First-principles data

r2SCAN+SOC gives CsTlTcFCl5 (Imm2, orthorhombic) (remark: doubtful: the cell and its end members may not have kept one structure) an excess enthalpy over a mechanical mixture of I4mm Cs2TcFCl5 and I4mm Tl2TcFCl5 of 9.701 meV atom⁻¹.